Calculated properties

crystal; symmetry; experimental value; functional; optical dielectric constant
cubic KI; Fm-3m, cubic; electronic permittivity 2.69 (NaCl type); PBE+D3; 2.91